{"compound": "intermetallic Ag2Cu3Al8", "space_group": "Cmmm", "method": "DFT (r2SCAN)", "density of states within about 0.4 eV of the Fermi level [states/eV per atom]": 0.242}
{"compound": "Hf3Si (hafnium silicide)", "space_group": "Pm-3n", "method": "hybrid DFT (HSE06)", "density of states within about 0.4 eV of the Fermi level [states/eV per atom]": 0.872}
{"compound": "Ta5Ti3C8", "space_group": "C222", "system": "neutral Ti vacancy (site 2 of 2), 32-atom cell", "method": "r2SCAN+SOC", "density of states within about 0.4 eV of the Fermi level [states/eV per atom]": 0.238}
{"compound": "intermetallic FeRh4AuGa2", "space_group": "P4/mmm", "system": "neutral Rh on the Ga site (next to 4 Fe and 8 Rh), 32-atom cell", "method": "DFT (PBEsol)", "density of states within about 0.4 eV of the Fermi level [states/eV per atom]": 0.828, "spin polarisation near the Fermi level [%]": 9.33, "largest spin moment on one atom [μB]": 3.103}
{"compound": "intermetallic HfTiPt9In", "space_group": "I4/mmm", "method": "r2SCAN+rVV10", "density of states within about 0.4 eV of the Fermi level [states/eV per atom]": 0.393}
{"compound": "Sc2TaV5Ru8", "space_group": "I4/mmm", "method": "hybrid DFT (HSE06)", "density of states within about 0.4 eV of the Fermi level [states/eV per atom]": 0.738}
{"compound": "BaAg3Te3 (barium silver telluride)", "space_group": "R-3", "system": "neutral vacant Ba site, 28-atom cell", "method": "DFT (PBEsol)", "density of states within about 0.4 eV of the Fermi level [states/eV per atom]": 0.699}
{"compound": "Cd2Ge (cadmium germanide)", "space_group": "Fm-3m", "method": "DFT (r2SCAN)", "density of states within about 0.4 eV of the Fermi level [states/eV per atom]": 0.207}